formula & system & method & remark & result \\
\hline
a 5-atom W cluster on monolayer WS2 & lowest heaped or upright form & r2SCAN+rVV10 & - & smallest W-W separation within the cluster 2.34 Å; nearest-neighbour distance to surface S 2.39 Å; Σq_Bader over the cluster atoms 1.39 e; net spin magnetisation of the cluster by Hirshfeld partitioning 1.5 μ_B; adhesion energy relative to the free cluster frozen in its supported geometry (positive = bound) 4.15 eV \\
a 3-atom W cluster on Si(100)-(2×1), with one OH and one H on each dimer, and every OH on the same side of the row & lowest form found, including any reaction with the surface & r2SCAN+rVV10 & it reacts with the surface, and a lower structure may well be missing & smallest W-W separation within the cluster 2.36 Å; nearest-neighbour distance to surface H 1.83 Å; Σq_Bader over the cluster atoms 2.39 e; net spin magnetisation of the cluster by Hirshfeld partitioning 1.7 μ_B; adhesion energy relative to the free cluster frozen in its supported geometry (positive = bound) 9.01 eV \\
W_4 cluster on α-cristobalite SiO$_{2}$(101) with 4.9 Si-CH$_{3}$ groups per nm² & most favorable stacked or standing-up configuration & r2SCAN+rVV10 & - & smallest W-W separation within the cluster 2.23 Å; nearest-neighbour distance to surface O 2.33 Å; Σq_Bader over the cluster atoms 0.19 e; net spin magnetisation of the cluster by Hirshfeld partitioning 0.0 μ_B; adhesion energy relative to the free cluster frozen in its supported geometry (positive = bound) 1.57 eV \\
W_4 cluster on the clean Ti-terminated TiN(111) surface & most favorable stacked or standing-up configuration & GGA-PBEsol & includes a change of the slab's own moment; the slab's magnetism may be an artefact & smallest W-W separation within the cluster 2.35 Å; nearest-neighbour distance to surface Ti 2.64 Å; Σq_Bader over the cluster atoms -1.85 e; net spin magnetisation of the cluster by Hirshfeld partitioning 0.0 μ_B; adhesion energy relative to the free cluster frozen in its supported geometry (positive = bound) 13.87 eV \\
W2 cluster adsorbed on clean TiC(100) & lowest in energy among the flat-lying isomers & r2SCAN+rVV10 & - & smallest W-W separation within the cluster 2.54 Å; nearest-neighbour distance to surface C 1.99 Å; Σq_Bader over the cluster atoms 1.25 e; net spin magnetisation of the cluster by Hirshfeld partitioning 0.8 μ_B; adhesion energy relative to the free cluster frozen in its supported geometry (positive = bound) 7.49 eV \\